Computed values

DFT (PBEsol) predicts that Fe5CoNi4 [P4/mmm] has a ΔHf of -0.03 eV per atom.

SCAN+rVV10 gives Zr3MoN6 [Cmc21] (remark: doubtful: it includes the strain energy of another functional's geometry) a ΔHf of -1.47 eV per atom.